{"formula": "FeIr3", "sg": "#63", "xc": "PBEsol+DMFT", "long-time d-shell moment in the paramagnet (maximum over sites) [Bohr magnetons]": 1.007, "max. d-shell μ_inst [Bohr magnetons]": 2.101, "quasiparticle mass enhancement factor m*/m_b": 1.506}
{"formula": "FePd", "sg": "#166", "xc": "PBEsol+DMFT", "long-time d-shell moment in the paramagnet (maximum over sites) [Bohr magnetons]": 2.662, "max. d-shell μ_inst [Bohr magnetons]": 2.837}
{"formula": "Mn3Pt4Ni", "sg": "#65", "case": "+2.4% uniaxial strain parallel to [100]", "xc": "PBEsol+DMFT", "long-time d-shell moment in the paramagnet (maximum over sites) [Bohr magnetons]": 3.789, "max. d-shell μ_inst [Bohr magnetons]": 3.919}
{"formula": "TiB2", "sg": "#166", "xc": "PBEsol+DMFT", "long-time d-shell moment in the paramagnet (maximum over sites) [Bohr magnetons]": 0.071, "max. d-shell μ_inst [Bohr magnetons]": 1.539, "quasiparticle mass enhancement factor m*/m_b": 1.082}